| compound | symmetry | system | theory | remark | DFT-r2SCAN energy of side-by-side H<sub>2</sub>O dissociation products [eV] |
|---|---|---|---|---|---|
| V2AlN | P63/mmc | (10-10) surface | r2SCAN | on (10−10), O next to V, H to Al and V | -1.18 |
| Ti3GeC2 | P63/mmc | (10-10) surface | r2SCAN | on (10−10), O next to Ti, H to C | -1.28 |
| Hf<sub>2</sub>Ti<sub>3</sub>Ge<sub>4</sub> | P2<sub>1</sub>/c, monoclinic | (100)-oriented surface | r2SCAN | on (100), O next to Hf and Ti, H to Ge and Hf | -2.13 |
| YRuB<sub>2</sub> | Pnma, orthorhombic | (101)-oriented surface | r2SCAN | on (101), next to Ru and Y | -2.76 |
| ScHf<sub>2</sub>Sb | Cmcm, orthorhombic | (100)-oriented surface | r2SCAN | on (100), next to Hf | -3.83 |
| NbMnB<sub>3</sub> | Cmcm, orthorhombic | (010)-oriented surface | r2SCAN | on (010), next to Mn | -0.31 |
| δ′-dititanium nitride | I4<sub>1</sub>/amd, tetragonal | (100)-oriented surface | r2SCAN | on (100), next to Ti | -3.21 |
| CeNiRu<sub>2</sub>B<sub>2</sub> | Cmmm, orthorhombic | (201)-oriented surface | r2SCAN | on (201), O next to Ce and Ru, H to B and Ru | -1.91 |
| Co<sub>7</sub>NiSi<sub>16</sub> | Fm-3m, cubic | (111)-oriented surface | r2SCAN | on the second side of (111), O next to Si, H to Co and Si | -1.20 |
| Cu<sub>3</sub>Se<sub>2</sub> | P-42<sub>1</sub>m, tetragonal | (001)-oriented surface | r2SCAN | on (001), O next to Cu, H to Se | 1.14 |
| Ta<sub>2</sub>Cr<sub>2</sub>C<sub>3</sub> | R-3m, rhombohedral | (10-17)-oriented surface | r2SCAN | on (10−17), O next to Ta, H to C | -0.91 |
| LaNi2In | Pmma | (001) surface | r2SCAN | on (001), next to In and La | -1.27 |